{"formula": "Hf_Si in the vicinity of the HfO2/Si(001) interface", "case": "1.3 Å into the Si from interface 2, the lower (001) face of Si against HfO2, at a site bonded to 4 Si, Fermi level at the VBM of Si, against hcp Hf and Si", "xc": "DFT-r2SCAN", "remark": "one site in one model; includes a wider rearrangement of the stack; not converged with the cell's size; its depth differs with its charge; not checked against measurements", "formation energy for a defect charge of +2 [eV]": 1.21}
{"formula": "amorphous In-Ga-Zn oxide (In:Ga:Zn = 2:1:1)", "case": "In atom (bonded to 5 O and 1 H; to 6 O without the defect; 1.97 Å from the defect) at an O vacancy holding one H (charge +1; as H on metal; the missing O was bonded to 1 In, 2 Ga and 1 Zn; nearest metals Ga at 1.8 Å, Zn at 1.8 Å, In at 2.2 Å, Ga at 2.9 Å and In at 3.7 Å)", "xc": "LAK on r²SCAN geometries", "remark": "such values missed their lab check, which had only other elements; a learned potential made the glass", "¹¹⁵In nuclear quadrupole coupling constant (C_Q) [MHz]": 223}
{"formula": "metathesis reaction NiCl2 + SiH2I2 → NiClI + SiH2ClI in the gas phase", "xc": "ωB97X-D3(BJ)", "R_Ni–Cl (reacting bond in reactant 1) [Å]": 2.07, "Mayer bond index for the Ni-Cl bond that reacts in the first reactant": 1.15, "atomic charge of Ni in the first reactant from Hirshfeld population analysis [e]": 0.41, "Si–I interatomic distance for the bond undergoing reaction in the second reactant [Å]": 2.41, "Mayer bond order in reactant 2 of the Si–I bond involved in the reaction": 1.18, "charge on the silicon centre in the second reactant by Hirshfeld partitioning [e]": 0.24}
{"formula": "Zn6 cluster adsorbed on the bare theta-TaN(0001) surface with Ta termination", "case": "adsorption only, no surface reaction", "xc": "DFT-PBEsol", "remark": "the same calculation in r2SCAN+rVV10 missed its lab check; a larger cell may hold a lower, longer shape", "ΔE(upright or heaped − flat-lying) [eV]": 0.44}
{"formula": "O dangling bond (backed by one Al) with added H near the interface of amorphous Al2O3 on monolayer MoS2", "case": "0.3 Å into the a-Al2O3 from interface 2", "xc": "HISS", "remark": "one site in one model; includes a wider rearrangement of the stack; a lower structure may be missing; not checked against measurements", "H binding energy vs. the free atom, positive when bound, E_F at the 1L-MoS2 mid-gap [eV]": 4.18}
{"formula": "α-cristobalite SiO2(101) with 4.9 single silanols per nm²", "case": "etch step (*O)3SiF + HF(g) → (*O)2SiF2 + *OH (HF breaking the Si-O back bond; biaxially strained by -2%), 1.57 nm² cell", "xc": "HSE06-D3(BJ)//r²SCAN+rVV10 with a CCSD(T) cluster correction", "remark": "not checked against measurements", "energy change on adsorption of the intact reactant (negative if bound) [eV]": -0.62, "ΔE_rxn from isolated reactants to product [eV]": 0.27}
{"formula": "a-ZrO2-coated a-Al2O3", "case": "Al atom (bonded to 3 O at 1.81 to 1.82 Å and 1 Zr at 2.89 Å; 1.6 Å from the defect's centre; 1.2 Å into the amorphous Al2O3 from the interface) at an O vacancy (charge 0; 0.5 Å into the amorphous Al2O3 from the interface) in a stack", "xc": "PBEsol ΔSCF on HSE06 geometries", "remark": "atoms' shifts narrowly missed their lab check; one small model of the interface; the frozen core made Al's shifts 12% off in test molecules", "ΔE_B(Al 2p) referenced to the average line position inside the a-Al2O3 layer without the defect [eV]": -1.38, "initial-state contribution to the Al 2p core-level shift relative to the mean line position inside defect-free amorphous Al2O3 [eV]": -0.57, "final-state shift ΔE_FS(Al 2p) vs. the mean line inside a-Al2O3 without the defect [eV]": -0.81}
{"formula": "fluorinated monoclinic HfO2(001), with 7.6 bridging F per nm²", "case": "surface Hf atom (bonded to 4 O, 2 F and H; 1.1 Å below the adsorbate-free surface's top heavy atom) beside intact adsorbed GeH4, coverage 0.95 per nm²", "xc": "HSE06 ΔSCF on r²SCAN+rVV10 geometries", "remark": "its lab check passed, but had no case like this; one of several forms of this termination; the surface is metastable, as it has a lower form; less sure for a transition metal in a compound", "Hf 4f7/2 core-level shift with respect to the substrate line [eV]": 0.12}
{"formula": "slab of AlN(10-10) with one OH adsorbed at each top-layer Al site and one H at each top-layer N site", "case": "etch step *Al + *NH2 + HCl(g) → *Al-Cl + NH3(g) (HCl turning NH2 into NH3; once the site has reacted with 1 HCl), 0.93 nm² surface cell", "xc": "r²SCAN+rVV10", "remark": "the path doesn't form the gaseous product; the surface is metastable, as it has a lower form", "change in outward dipole moment per cell from the initial surface to the transition state [e Å]": -0.02}
{"formula": "SiC", "sg": "P63mc", "case": "6H polytype, in tension along [2-1-10], other stresses relaxed", "xc": "RPBE", "remark": "not checked against measurements", "ε_eng at peak tensile stress [%]": 27.5}
{"formula": "alpha-Al2O3", "case": "Cd_Al, Q = +1, S = 1, ~C3", "xc": "PBEsol on HSE06 geometries", "total spin population on the Al atoms [electrons]": -0.01, "total spin population on the Cd atoms [electrons]": 0.25, "total spin population on the O atoms [electrons]": 1.76}
{"formula": "Ga vacancy (V_Ga) near the heterojunction of pseudomorphic Al0.5Ga0.5N with GaN(0001)", "case": "1.6 Å into the Al0.5Ga0.5N from interface 1, the Ga face, (0001), of GaN against Al0.5Ga0.5N, at a site bonded to 4 N, Fermi level at the VBM of GaN, against α-Ga", "xc": "DFT-HSE06", "remark": "one site in one model; a broken-symmetry spin state; a hybrid's energy for a metal is a doubtful reference; not checked against measurements", "formation energy for a defect charge of +1 [eV]": 7.14}